Simulation summary

At the DFT-PBEsol level, the hexagonal LaPd₂Ga(101̄0) surface in No. 194 (film thickness 7.6 Å) shows a surface energy γ of 1.52 J/m^2.
At the GFN1-xTB (tight binding) level, WMo4Se10 in Cm (remark: doubtful: it relaxed to a cell whose proportions differ from the given one's by over 8%) shows a computed widest DOS gap near the Fermi level E_F of 1.133 eV and a computed ε(lowest unoccupied) − ε(highest occupied) of 1.133 eV. Measurements on Mo0.8W0.2Se2 (alloy, P63/mmc) find a smallest direct gap of 1.55 eV (single crystal, 300 K, A exciton transition energy, exciton binding not added, piezoreflectance).
At the PBEsol+D3(BJ) level, trigonal Cd₅HgS₄Se₂ in No. 156 shows a computed widest DOS gap near the Fermi level E_F of 0.279 eV and a computed ε(lowest unoccupied) − ε(highest occupied) of 0.279 eV.
According to EAM (force field), monoclinic Fe₃Co₂Ni₅ in No. 10 has an average volume per atom of 11.2 Å³/atom.
At the PBEsol+DMFT level, tetragonal Fe₇PtNi₆ in No. 123 shows a maximum PM-phase persistent d-shell moment of 2.252 μB and a maximum instantaneous local moment of a d shell of 2.607 μB.
At the DFT (LDA) level, monoclinic HfZr₂STe₅ in No. 8 shows a density of electronic states g(E) within roughly 0.2 eV on either side of the Fermi level of 0.248 states/eV per atom.
According to r2SCAN+D3(BJ), In2Al3N5 in C2 has a computed min. direct gap of 2.286 eV.
According to DFT-r2SCAN, a neutral N monovacancy (V_N) (site 4 of 4) in rhombohedral Y₆ScGaN₈ in No. 166 (48-atom cell, chemical potentials of the pure elements) has a defect formation energy of 3.82 eV.